First-principles data

When the (110) surface of beta-Ga2O3 (d_slab = 6.0 Å) is calculated with HSE06@PBE, the CBM depth below vacuum is 4.72 eV. As measured, Ga2O3 (C2/m) has an electron affinity of 4 eV (approximate).